We ran r²SCAN on ordered NiIn0.5Ga0.5 [Pmm2] (ISPIN = 1) and found that its volume is 15.4 A^3/atom. When the (10-11) surface of (S6)(As4O6) [R-3m] is calculated with r2SCAN+rVV10, the specific surface energy is 0.17 J/m^2. When Ta4CoSi [I422] is calculated with r²SCAN, the modulus of rigidity is 114 GPa and the Young's modulus is 292 GPa. We ran r²SCAN on Al2B3 [R-3m] (spin-orbit: if heavy) and found that its logarithmic moment ω_log of the Eliashberg spectral function at the r2SCAN level, after any spin-orbit correction is 38.6 meV, its clean-limit London penetration depth (r2SCAN, with any spin-orbit correction) is 29 nm, its clean-limit coherence length (r2SCAN, with any SOC correction) is 265 nm, its r2SCAN Fermi-surface spread of the superconducting gap Δk, including any spin-orbit correction is 84 % and its electron–phonon coupling constant times mean square phonon energy (r2SCAN, including any spin–orbit correction) is 1432 meV². When Er15Ga2Si14 [Pmma] is calculated with r2SCAN+rVV10, the volume is 20.6 A^3/atom. We ran r²SCAN on CoBO3 [C2/c] and found that its compression modulus is 288 GPa. When the (001) facet of SmHgW2O8 [P-1] is calculated with r2SCAN+rVV10 (remark: 4f levels left out), the ionization potential is 6.87 eV. When Ba2AuP [I41/amd] is calculated with AMSET without the carriers' screening of phonons (r2SCAN's bands fitted to HSE06's, with spin-orbit coupling), the n-type carrier mobility at 600 K computed with AMSET is 5 cm²/(V s), the AMSET power factor at 600 K and optimal electron doping is 13.9 μW/(cm K²), the n-type Seebeck coefficient S (10¹⁹ cm⁻³, 600 K, AMSET) is -516 μV/K, the peak dimensionless figure of merit for electron carriers at 600 K with an assumed phonon thermal conductivity κph is 0.57, the AMSET electron mobility along the second-best axis at 600 K is 6 cm²/(V s) and the Fröhlich scattering rate for electrons in the pristine material at 600 K is 252.3 per ps. We ran r²SCAN on ZrWCo [Imma] and found that its maximum magnetic moment on an individual atom is 1.38 μB, its net magnetization is 0.00 T, its magnitude of the spin polarization at the Fermi level is 0.00 % and its FM stabilisation energy against the most favourable competing order is -23 meV per magnetic atom. We ran r2SCANh, of the electrons alone, at long wavelengths on Hg6Cd2ZrTi7O24 [R3] and found that its refractive index (RI) is 2.449 and its birefringence Δn is 0.031. When α-Si3N4 (gap: HSE06, wavelength: 589, thickness: 500) is calculated with r2SCAN with independent particles and HSE06's gap, at 589 nm, the index of refraction at λ = 589 nm (if hν is below the direct bandgap) is 1.98 and the birefringence Δn at 589 nm for a photon energy below the direct gap is 0.011. We ran r²SCAN on NdN [P63mc] and found that its heat of formation is -1.53 eV atom⁻¹. Experiment gives NdN (NaCl type, Fm-3m) a formation enthalpy of -73 kcal/mol. When Ba2AuBi [Fm-3m] (carriers: electrons) is calculated with a thermal average over PBEsol's bands (fitted to HSE06's, with spin-orbit coupling), the m*_cond (electrons, HSE06 bands) is 0.154 m0. When LaNb3S6 [P6322] (temperature: 300) is calculated with r2SCAN+rVV10, the largest principal value of the r2SCAN BTE lattice thermal conductivity tensor at 300 K is 9.55 W/(m·K), the lattice contribution to the thermal conductivity at 300 K (directional average, single isotope per element, r2SCAN + BTE) is 7.82 W/(m·K), the Γ_4ph/Γ_total of heat-carrying phonons at 300 K (r2SCAN, BTE) is 3.5 %, the Λ at κ_cum/κL = 0.5 (r2SCAN phonon BTE, 300 K) is 35.3 nm, the r2SCAN phonon thermal conductivity in the a direction at 300 K from Boltzmann transport theory is 9.55 W/(m·K) and the lattice thermal conductivity along the b axis at 300 K (BTE, r2SCAN) is 9.55 W/(m·K). We ran r²SCAN on ScAlN2 [Pna21] and found that its heat of formation is -1.74 eV atom⁻¹. When Sc2Nb2AlC3 [P63/mmc] is calculated with GGA-PBEsol, the net spin moment is 0.00 Bohr magnetons per atom. We ran r²SCAN on CrMnSi4 [Cmmm] and found that its maximum magnetic moment on an individual atom is 1.17 μB, its net magnetization is 0.00 T, its magnitude of the spin polarization at the Fermi level is 0.00 % and its FM stabilisation energy against the most favourable competing order is -11 meV per magnetic atom. When Au2SbAsTe2 [Cc] (temperature: 300) is calculated with r2SCAN+rVV10, the largest principal value of the r2SCAN BTE lattice thermal conductivity tensor at 300 K is 3.42 W/(m·K), the lattice contribution to the thermal conductivity at 300 K (directional average, single isotope per element, r2SCAN + BTE) is 2.60 W/(m·K), the Γ_4ph/Γ_total of heat-carrying phonons at 300 K (r2SCAN, BTE) is 9.0 %, the Λ at κ_cum/κL = 0.5 (r2SCAN phonon BTE, 300 K) is 44.7 nm, the r2SCAN phonon thermal conductivity in the a direction at 300 K from Boltzmann transport theory is 3.18 W/(m·K) and the lattice thermal conductivity along the b axis at 300 K (BTE, r2SCAN) is 1.49 W/(m·K). We ran r²SCAN on CaMg3Ti4O12 [R3] and found that its ρ is 3.86 g/cm^3, its decomposition energy ΔEd (compound minus competing phases) is 23 meV atom⁻¹ and its cohesive energy of the solid is 6.27 eV atom⁻¹. When calcite-type ScBO3 [R-3c] is calculated with r²SCAN, the heat of formation is -3.27 eV atom⁻¹. We ran r2SCAN+rVV10 on Bi2O3 [Pnma] and found that its net spin moment is 0.00 Bohr magnetons per atom. We ran r²SCAN on GaBO3 [P21] and found that its calculated Eg (direct) is 5.00 eV. We ran r²SCAN on the (11-20) facet of La3MgSb5 [P63/mcm] and found that its WF is 3.78 eV. We ran AMSET without the carriers' screening of phonons (r2SCAN's bands fitted to HSE06's, with spin-orbit coupling) on cubic antiperovskite Ca3BiN and found that its polar optical phonon (POP) fraction of intrinsic hole scattering at 900 K is 98 %, its best-to-worst-axis S²σ ratio at 900 K from AMSET, at the hole concentration that maximises the best-axis S²σ is 1.0, its (S²σ)_max for hole doping along the highest-PF axis (AMSET, T = 900 K) is 7.6 μW/(cm K²), its p-type conductivity at p = 10¹⁹ cm⁻³ and 900 K (AMSET) is 79 S/cm and its AMSET carrier mobility at a p-type doping level of 10¹⁹ cm⁻³ and T = 900 K is 49 cm²/(V s).